Formula  Symmetry  Functional  Result
rubidium sodium aluminum chloride RbNaAl<sub>2</sub>Cl<sub>8</sub>  #148  r2SCAN+rVV10  in-plane (ab) electron effective mass 0.42 m0; electron m* (∥ c) 0.45 m0
potassium bismuth titanium sulfide K<sub>3</sub>Bi<sub>3</sub>TiS<sub>8</sub>  #166  r2SCAN+rVV10  in-plane (ab) electron effective mass 0.80 m0; electron m* (∥ c) 40 m0
C<sub>12</sub>N<sub>2</sub>Br<sub>2</sub>F<sub>8</sub>  #14  r2SCAN+rVV10  electron effective mass at 6° from [101] 4.7 m0; effective electron mass in the b direction 26 m0; electron effective mass at 3° from [10−1] 32 m0
rhombohedral Rb3Ho3US8  R-3m  r2SCAN+rVV10  in-plane (ab) electron effective mass 3.2 m0
SrBaSiO<sub>4</sub>  #11  r²SCAN  effective electron mass in the b direction 0.42 m0; m<sub>n</sub>* at 8° to the bc-plane normal 0.52 m0; electron effective mass m<sub>e</sub>* at 8° from c 0.63 m0
C<sub>12</sub>H<sub>13</sub>CsO<sub>9</sub>  #2  r2SCAN+rVV10  electron effective mass at 14° from [10−1] 4.8 m0; electron effective mass at 5° from [101] 24 m0; effective electron mass at 6° to the b* axis 28 m0
C<sub>7</sub>H<sub>10</sub>BrNO<sub>4</sub>S  #2  r2SCAN+rVV10  effective electron mass at 12° to the b* axis 2.4 m0; m<sub>e</sub>* (8° from [100]) 3.1 m0
Tl<sub>2</sub>NiSe<sub>2</sub>O<sub>6</sub>  #12  r2SCAN+U+rVV10  m<sub>e</sub>* (4° from [100]) 11 m0; effective electron mass in the b direction 29 m0
potassium barium iron oxide K<sub>2</sub>BaFeO<sub>4</sub>  #82  r2SCAN+U  in-plane (ab) electron effective mass 5.0 m0; electron m* (∥ c) 9.8 m0
bismuth tantalum oxide BiTa<sub>7</sub>O<sub>19</sub>  #182  r²SCAN  in-plane (ab) electron effective mass 2.1 m0; electron m* (∥ c) 10 m0
rubidium yttrium bismuth selenide Rb<sub>2</sub>YBiSe<sub>4</sub>  #10  r2SCAN+rVV10  effective electron mass in the b direction 0.20 m0; m<sub>n</sub>* at 8° to the bc-plane normal 0.43 m0; electron effective mass m<sub>e</sub>* at 8° from c 1.5 m0
MoTl<sub>2</sub>I<sub>4</sub>Cl<sub>2</sub>  #2  r2SCAN+U+rVV10  electron effective mass m<sub>e</sub>* (8° off the b-axis) 0.83 m0; conduction-band effective mass along a 3.0 m0